Simulation summary

1. RbTlO (P4/nmm), (100) surface, 10.2 Å film: PBEsol ionization energy 3.45 eV
2. Ga₂InP₃ (I4̄m2, no. 119), (100) facet, d_slab = 5.9 Å: HSE06@PBE ionization energy 5.61 eV
3. anhydrite II (CaSO₄), (100) facet, d_slab = 3.5 Å: LDA ionization energy 7.45 eV
4. MgCd2Te3 (Imm2), (010) surface, 20.6 Å film: r2SCAN+rVV10 ionization energy 5.82 eV
5. SiO2 (I-4), (110) surface, 18.8 Å film: HSE06@PBE ionization energy 9.50 eV; vs experiment: SiO2 (amorphous): ionisation energy = 9.4 eV
6. tetragonal InAgS₂, (110) facet, d_slab = 6.3 Å: LDA ionization energy 5.99 eV
7. CaFCl, 2D sheet: PBE (remark: doubtful) ionization energy 6.20 eV
8. wurtzite ZnTe (P63mc), (10-10) surface, 11.3 Å film: PBE+D3 ionization energy 5.22 eV; vs experiment: ZnTe (F-43m): ionisation energy = 5.79 eV
9. Al₂O₃, (0001) slab, roughly 9 angstroms thick: optB88-vdW ionization energy 7.01 eV
10. MgHgI4 (P21/m), sheet, 2 layers: MS2 ionization energy 6.38 eV
11. AlGa₄PAs₄ (Imm2, no. 44), (100) facet, d_slab = 4.0 Å: r²SCAN ionization energy 5.63 eV
12. InTe (P6₃/mmc, no. 194), 2D sheet, 2 ML: PBE+D3(BJ) ionization energy 5.05 eV
13. 2H delafossite AlCuO₂, (112̄0) facet, d_slab = 7.2 Å: optB88-vdW ionization energy 5.10 eV
14. PbBrI (R3m, no. 160), 2D sheet, 2 ML: rev-vdW-DF2 (remark: doubtful) ionization energy 6.52 eV
15. ordered Ga₀.₅Al₀.₅Sb (R3m, no. 160), (112̄0) facet, d_slab = 4.4 Å: PBE ionization energy 4.99 eV
16. CdPTe₃ (R3̄, no. 148), 2D sheet, 1L nanosheet: HSE06@PBE ionization energy 5.42 eV